Calculated properties

[PBE0-D3(BJ)] gas-phase reaction TaF5(OH2) → TaF5 + H2O: Ta-O distance to the leaving ligand in the reactant = 2.267 Å, total Wiberg-Mayer bond order to the leaving ligand = 0.30, relaxed force constant of the bond that breaks = 95 N/m, Bader charge on the leaving ligand in the reactant = 0.08 e, electronic dissociation energy to unrelaxed fragments = 119 kJ/mol
[PBE0-D3(BJ)] gas-phase reaction Ta(OH)3 → Ta(OH)2 + OH: Ta-O distance to the leaving ligand in the reactant = 1.855 Å, total Wiberg-Mayer bond order to the leaving ligand = 1.11, relaxed force constant of the bond that breaks = 418 N/m, Bader charge on the leaving ligand in the reactant = -0.64 e, electronic dissociation energy to unrelaxed fragments = 566 kJ/mol